Within GGA-PBEsol, a substitutional ruthenium impurity at the tantalum site (Ru(Ta)) in TaNbO5 (Pmc21, No. 26) (on 1 of 4 sublattice sites) is found to have a substitution energy of 8.18 eV. Re substituting for W (site 1 of 2) in MoW3S8 (Imm2) (1 in 6) was studied in DFT-LDA (remark: doubtful: it includes the strain energy of another functional's geometry), where its substitution energy equals 1.71 eV. Within r2SCAN+D3(BJ), In substituting for Zn in MgZnO2 (P-4m2) (1 in 8) (remark: doubtful) is found to have a substitution energy of 1.35 eV. Within r2SCAN meta-GGA, a substitutional arsenic impurity at the sulfur site (As(S)) in CsLi3S2 (P-3m1, No. 164) (on 1 of 12 sublattice sites) is found to have a substitution energy of 3.27 eV. A substitutional tungsten impurity at the molybdenum site (W(Mo)) (site 4 of 4) in Mo4SeTe7 (P3m1, No. 156) (on 1 of 12 sublattice sites) was studied in rev-vdW-DF2, where its substitution energy equals 0.60 eV. Within SCAN, Al substituting for Si in CoSi2 (I4/mmm) (under -1.2% of biaxial strain in the (001) plane, 1 in 16) (remark: doubtful: it includes the strain energy of another functional's geometry) is found to have a substitution energy of 0.10 eV. Within r2SCAN+D3(BJ), a substitutional germanium impurity at the aluminum site (Ge(Al)) in In3AlN4 (Pm, No. 6) (on 1 of 4 sublattice sites) is found to have a substitution energy of 3.05 eV. Within GGA-PBEsol, Bi substituting for Sb in costibite CoSbS (Pmn21) (1 in 8) is found to have a substitution energy of 0.61 eV. Within MACE-MPA-0+D3(BJ) (machine-learned potential), As substituting for Se (site 5 of 6) in Sb4S3Se3 (Pm) (1 in 12) is found to have a substitution energy of 0.98 eV. Within GGA-PBE, a substitutional bismuth impurity at the calcium site (Bi(Ca)) in CaMgF4 (P4/mmm, No. 123) (on 1 of 4 sublattice sites) is found to have a substitution energy of 7.77 eV. Within PW91, a substitutional nitrogen impurity at the oxygen site (N(O)) (site 2 of 2) in Mg2TiGeO6 (R3, No. 146) (on 1 of 24 sublattice sites) (remark: doubtful: it includes the strain energy of another functional's geometry) is found to have a substitution energy of 4.86 eV. Within r2SCAN meta-GGA, a substitutional tellurium impurity at the bromine site (Te(Br)) in Th2N2BrCl (P21/m, No. 11) (on 1 of 4 sublattice sites) is found to have a substitution energy of 2.96 eV. Within PET-OMat-S (machine-learned potential), a substitutional mercury impurity at the cadmium site (Hg(Cd)) in Sr3CdF8 (Pm-3m, No. 221) (on 1 of 4 sublattice sites) is found to have a substitution energy of 2.26 eV. Within RPBE, a substitutional gallium impurity at the silicon site (Ga(Si)) (next to 4 Si) in SiGe (R3m, No. 160) (on 1 of 16 sublattice sites) (remark: doubtful: it includes the strain energy of another functional's geometry) is found to have a substitution energy of 0.53 eV. A substitutional niobium impurity at the titanium site (Nb(Ti)) in lanthanum dititanate pyrochlore (on 1 of 8 sublattice sites) was studied in r2SCAN meta-GGA, where its substitution energy equals 1.62 eV. Within GGA-PBE, Ga substituting for Si in Pd2SiGe (Pmc21) (1 in 8) (remark: doubtful: it includes the strain energy of another functional's geometry) is found to have a substitution energy of -0.51 eV. Within GGA-PBE, a substitutional lead impurity at the arsenic site (Pb(As)) in NbSiAs (P4/nmm, No. 129) (on 1 of 8 sublattice sites) (remark: doubtful: it includes the strain energy of another functional's geometry) is found to have a substitution energy of 1.94 eV. Within MACE-MPA-0 (machine-learned potential), Ca substituting for Y in YSc2N3 (C2/m) (1 in 5) is found to have a substitution energy of 1.92 eV. A substitutional oxygen impurity at the fluorine site (O(F)) in rutile magnesium fluoride (P42/mnm, No. 136) (on 1 of 16 sublattice sites) was studied in r2SCAN meta-GGA, where its substitution energy equals 3.96 eV. Within GGA-PBE, a substitutional antimony impurity at the tellurium site (Sb(Te)) (site 1 of 2) in Pb5SSe2Te2 (Cm, No. 8) (on 1 of 6 sublattice sites) (remark: doubtful: it includes the strain energy of another functional's geometry) is found to have a substitution energy of 1.51 eV. Within SevenNet-l3i5 (machine-learned potential), a substitutional indium impurity at the aluminum site (In(Al)) (11-fold site) in Sc3Ta3Al2N2 (Amm2, No. 38) (on 1 of 6 sublattice sites) is found to have a substitution energy of 0.25 eV. A substitutional gallium impurity at the silicon site (Ga(Si)) in TiMoSi (Ima2, No. 46) (on 1 of 8 sublattice sites) was studied in MACE-MPA-0 (machine-learned potential), where its substitution energy equals 1.01 eV. A substitutional sulfur impurity at the carbon site (S(C)) in HfZrCN (R3m, No. 160) (on 1 of 7 sublattice sites) was studied in DFT-LDA, where its substitution energy equals -0.20 eV. A substitutional sulfur impurity at the nitrogen site (S(N)) in Al6C3N2 (R-3m, No. 166) (on 1 of 6 sublattice sites) was studied in SevenNet-l3i5 (machine-learned potential), where its substitution energy equals 0.81 eV. Rb substituting for Ba in BaPtSi3 (I4mm) (1 in 5) was studied in revPBE (remark: doubtful: it includes the strain energy of another functional's geometry), where its substitution energy equals 2.38 eV. A substitutional phosphorus impurity at the sulfur site (P(S)) in CdZnSSe (Pmm2, No. 25) (on 1 of 8 sublattice sites) was studied in GGA-PBEsol (remark: doubtful), where its substitution energy equals 2.16 eV. A substitutional gold impurity at the magnesium site (Au(Mg)) (next to 1 S and 3 Se) in Mg2Cd4S5Se (P3m1, No. 156) (on 1 of 6 sublattice sites) was studied in r2SCAN+rVV10 (remark: doubtful: it includes the strain energy of another functional's geometry), where its substitution energy equals 4.24 eV. Within GGA-PBEsol, a substitutional aluminum impurity at the tin site (Al(Sn)) in SnSiGe2 (R3m, No. 160) (on 1 of 7 sublattice sites) is found to have a substitution energy of 0.01 eV. Within rVV10, Bi substituting for W in NbWSe3Te (P3m1) (1 in 4) is found to have a substitution energy of 2.81 eV. Within GGA-PBEsol, a substitutional germanium impurity at the nitrogen site (Ge(N)) (site 3 of 4) in Ga3AlN4 (P3m1, No. 156) (on 1 of 16 sublattice sites) is found to have a substitution energy of 5.56 eV. Within PET-OMAD-S (machine-learned potential), As substituting for Ge (next to 4 Ge) in Ge3C (P-3m1) (1 in 24) is found to have a substitution energy of 0.21 eV. A substitutional tungsten impurity at the tantalum site (W(Ta)) (site 1 of 2) in LaYTa2O8 (P2, No. 3) (on 1 of 4 sublattice sites) was studied in GGA-PBEsol (remark: doubtful), where its substitution energy equals 3.61 eV.